PBEsol run on tetragonal Ni9PtFeMn (P4mm, #99), sheared by +3.6% between the [110] and [001] axes finished: computed energy band gap = 0.00 eV
AM05 run on YTlO3 (R32) finished: computed energy band gap = 1.17 eV